Within r²SCAN, AuPt2La4 (space group Fdd2) is found to have a bulk modulus of 57 GPa, a shear modulus of 9 GPa and a Young's modulus of 26 GPa.